DFT results

- rhombohedral Ag2Au4CaGa (R-3m, no. 166): r2SCAN formation energy per atom -0.3 eV/atom